First-principles data

| formula | case | theory | remark | result |
|---|---|---|---|---|
| clean Mo(110) | band of the antisymmetric deformation of CH3 bonded to three Mo (mixed with the umbrella of CH3 bonded to three Mo; the lower in wavenumber of 2 such; one mode per cell) at the reacting site before the step Me* → CH2* + H* (earlier: Me is adsorbed alone), in-plane cell area of 1.1 nm² | GGA-PBEsol | not checked against measurements | out-of-plane IR intensity per cell 20 km/mol |
| GB diffusion of H in the Σ5 (310)[001] symmetric tilt GB of fcc Cu | - | GGA-PBEsol | the same calculation in r2SCAN missed its lab check | diffusion barrier of interstitial H along [001] 0.22 eV; diffusion barrier of interstitial H along [1-30] 0.21 eV |